Computed values

C6H2Ag2N2O4 [P4_3, No. 78] | r²SCAN+rVV10 | bulk modulus K 38 GPa
La5Pb3Se [P63/mcm] | DFT (r2SCAN) | bulk modulus K 53 GPa
aluminum monotelluride (AlTe) [C2/m, No. 12] | r²SCAN+rVV10 | bulk modulus K 22 GPa
Zr2CoCuZn [P21/m] | DFT (r2SCAN) | bulk modulus K 117 GPa